Calculations on rhombohedral Bi (at 6 GPa) with GGA-PBE yield a c-axis Drude plasma frequency of 2.146 eV.
Calculations on tantalum niobium silicide (TaNbSi) in P3m1, #156 with GGA-PBE (remark: doubtful) yield a c-axis Drude plasma frequency of 4.135 eV, an orientation-averaged ρλ product of 13.44 10⁻¹⁶ Ω m² and a product of resistivity and electron mean free path along the c direction of 17.58 10⁻¹⁶ Ω m².
With GGA-PBEsol, we obtain for intermetallic IrCuNiAl3 in P4mm, #99 (remark: doubtful) a c-axis Drude plasma frequency of 3.188 eV.
With GGA-PBEsol, we obtain for Fe2PtNi in I4/mmm (on the lattice of Fe2CoNi) a c-axis Drude plasma frequency of 5.421 eV, an orientation-averaged ρλ product of 8.105 10⁻¹⁶ Ω m², a resistivity–mean free path product in the basal plane of 7.767 10⁻¹⁶ Ω m² and a product of resistivity and electron mean free path along the c direction of 8.875 10⁻¹⁶ Ω m².